Computed values

We ran HSE06 on YLuInF7 [Amm2] and found that its calculated energy gap is 5.18 eV.
When Mo2CSi [Pmm2] is calculated with r2SCAN, the calculated energy gap is 0.00 eV.